Simulation summary

| crystal | space group | system | theory | calculated smallest direct gap [eV] |
|---|---|---|---|---|
| CdBH$_5$ | C2/c | -1% (001) biaxial strain | LDA | 2.085 |